germanium-I, O_Ge center, neutral, O relaxed off the site
functional: r2SCAN
remark: rough, as an atom is too loosely held to be harmonic; sensitive to a small gap between the defect's levels
O–Ge bond-stretching force constant k (2 closest Ge among the neighbours of O and of its original site): 11.2 eV/Å²
O–Ge stretching force constant for the 3rd to 4th nearest Ge among the neighbors of O and of its initial site: -0.1 eV/Å²

shorted MIM capacitor with a wurtzite AlN(0001) dielectric and W(110) electrodes, 10 cation planes thick, bcc W strained to fit the film, abrupt single-domain model
functional: r2SCAN+rVV10
remark: not checked against measurements
zero-field out-of-plane polarisation of the structure at the film centre, referenced to the layered hexagonal structure: 137.0 μC/cm²
D-field in the middle of the film: 138.6 μC/cm²
strain normal to the interface at the film's mid-thickness, taking bulk with the same in-plane lattice as zero: 0.1 %
bulk ⟨Δz⟩ (mean out-of-plane polar cation–anion offset): 0.59 Å

wurtzite AlN doped with 33.3% La on the cation sites, (0001) film at +1% biaxial strain, one quasi-random Al32La16N48 cell, single domain
functional: LDA
remark: not checked against measurements
elastic constant C11: 190 GPa
elastic constant C12: 108 GPa
elastic constant C13: 105 GPa
elastic constant C33: 229 GPa
elastic constant C44: 42 GPa

amorphous W64B20N16 (a-W64B20N16), without spin
functional: RPBE on rescaled r2SCAN cells
remark: not checked against measurements; a learned potential made the glass
density: 15.64 g/cm³

clean (110) facet of W, reaction PC4H11O3* → PC4H10O2* + HO* at a full inhibitor layer of butylphosphonic acid (bound by BuPO3H2 → PC4H10O3* + ½ H2; 5.4 per nm²), 1.48 nm² cell
functional: r2SCAN+rVV10
remark: an unconfirmed saddle; other bonds change too
dTS(P–O) of the bond cleaved in the reaction: 2.25 Å
lower bound on the imaginary frequency of the transition state: 51 1/cm

an extra Mg atom in amorphous GeO2, charge 0, mean over cells' lowest sites
functional: PBEsol on r2SCAN geometries
remark: not checked against measurements; a learned potential made the glass
incorporation energy with respect to bulk Mg: -3.07 eV
incorporation energy relative to an isolated Mg atom: -4.79 eV

non-crystalline In–Ga–Zn oxide with [In]:[Ga]:[Zn] = 10:1:1, In atom (bonded to 5 O; 2.54 Å from the defect) at interstitial H (charge +1; as a hydroxyl; nearest metals In at 2.5 Å, In at 2.7 Å, Ga at 2.7 Å, In at 2.8 Å and In at 2.9 Å)
functional: r2SCAN
remark: such values missed their lab check, which had only other elements; a learned potential made the glass; includes a lasting rearrangement of the glass
¹¹⁵In NMR quadrupolar coupling parameter C_Q: 264 MHz
quadrupole asymmetry parameter η: 0.38

gaseous Zr(NH2)3(NMe2)⁺, doublet, cation of: triamido(dimethylamido)zirconium
functional: ωB97X-D3(BJ)
shortest central atom–ligand distance d(Zr–N): 2.007 Å
longest center-to-ligand Zr–N distance: 2.265 Å
minimum bond angle θ(N–Zr–N): 101 degrees
largest nitrogen–zirconium–nitrogen bond angle: 116 degrees

Ge(110) surface with H termination, reaction H* + H* → H2(g) (recombinative desorption) at two top atoms that surface each other across a trough (Ge-H and Sn-H), 1.36 nm² cell
functional: r2SCAN+rVV10
remark: not checked against measurements
net reaction energy to the desorbed, separated products: 1.33 eV
ΔE_rxn (adsorbed products, before desorption): 1.29 eV
product desorption energy: 0.04 eV

non-crystalline In–Ga–Zn oxide with [In]:[Ga]:[Zn] = 4:2:3, In atom (bonded to 6 O; to 5 O without the defect; 2.51 Å from the defect) at interstitial H (charge +1; as a hydroxyl; nearest metals Ga at 2.4 Å, Zn at 2.5 Å, In at 2.5 Å, Zn at 2.7 Å and In at 2.7 Å)
functional: HSE06 on r2SCAN geometries
remark: such values missed their lab check, which had only other elements; a learned potential made the glass
¹¹⁵In NMR quadrupolar coupling parameter C_Q: -299 MHz

reaction HF* + O* → OH* + F* on Rh(111)
functional: rev-vdW-DF2
remark: not checked against measurements
ΔEr (each adsorbed species calculated separately): 0.08 eV

hydroxylated wurtzite ZnO(10-10), with 3.0 terminal OH, 3.0 bridging OH and 3.0 H2O per nm², reaction O-H* + ZrCl4 → O-ZrCl3* + HCl (first ligand exchange), 1.34 nm² cell
functional: r2SCAN+rVV10
remark: other bonds change too
change in zero-point energy on adsorption, before reaction: 0.01 eV
ZPE(separated products) − ZPE(separated reactants): -0.08 eV

an isolated pair of neutral O and Kr atoms, lowest electronic state found, relative to the separate atoms
functional: scalar-relativistic LDA
remark: not checked against measurements
interaction energy ΔE_int at 1.6 Å: 0.322 eV
interaction energy ΔE_int at 1.8 Å: -0.123 eV
interaction energy ΔE_int at 2 Å: 0.200 eV
interaction energy ΔE_int at 2.2 Å: -0.118 eV
interaction energy ΔE_int at 2.4 Å: -0.237 eV
interaction energy ΔE_int at 2.6 Å: -0.232 eV

Al(CH3)3 on Al/Sc-terminated Al3Sc(111) with preadsorbed acac (2.5 nm⁻²), 2.03 nm² cell, acac: acetylacetonate
functional: rev-vdW-DF2
remark: the layer rearranges into a higher form than its reference, and a lower one may exist
shortest Al(adsorbate)–Al(surface) bond length: 2.82 Å
shortest Al–Sc bond length between adsorbate and surface: 3.07 Å
shortest C–Sc bond length between adsorbate and surface: 2.71 Å
longest Al-C bond length in the adsorbate: 2.04 Å

oxidation of the Si–Ge bond in the SiGe cluster model Si(GeH3)(OH)2-GeH3 by Cl2 in aqueous solution, 3 further explicit waters, etchant at 1 mol/L, one-step oxidation
functional: ωB97M-V/SMD//B3LYP-D4
remark: this method missed its lab check
electronic energy of the pre-reaction complex with respect to the separated reactants: -47.0 kJ mol⁻¹
electronic energy of the transition state relative to the separated reactants (Si-Cl forms, Ge-Cl forms, Si-Ge breaks and Cl-Cl breaks): 11.9 kJ/mol
product complex (PC) electronic energy relative to infinitely separated reactants: -438.2 kJ mol⁻¹

Cl at an interstitial site in amorphous In-Ga-Zn oxide (In:Ga:Zn = 2:3:1 at. ratio), charge -1, as a chloride ion, with Cl bonded to In at 2.45 Å, Ga at 2.68 Å, In at 2.89 Å
functional: r2SCAN
remark: a learned potential made the glass
maximum harmonic wavenumber ν̃_max of the defect atoms, host held fixed: 268 1/cm
Bader partial charge on that chlorine: -0.67 e